DFT results

When HfWO5 in Pmn21, No. 31 is calculated with PBE0@PBE, the calculated minimum direct band gap is 3.256 eV.
When AgCu2AuSn2 in I4mm, No. 107 (at 1.5 GPa) is calculated with DFT (PBEsol), the V/N is 18 Å^3/atom.